Computed values

PBEsol on r2SCAN geometries predicts that the model's only Ru atom bonded to nine Ru, one Hf and one O in the electrode in a stack of amorphous HfO2 film between (0001)-oriented ruthenium electrodes (remark: atoms' shifts narrowly missed their lab check; one small model of the interface; the stack has a lower, rebuilt form) has a Ru 3d XPS chemical shift in the initial-state picture, measured from the mean line position inside the electrode of -0.10 eV.